When Cd replacing In ($\mathrm{Cd_{In}}$) (next to 1 Cl and 5 I) in orthorhombic ordered InCl$_{0.25}$I$_{0.75}$ (Cmmm, orthorhombic) (1 in 16) is calculated with PBEsol, the calculated E$_{gap}$ (HOMO-LUMO) is 0.000 eV.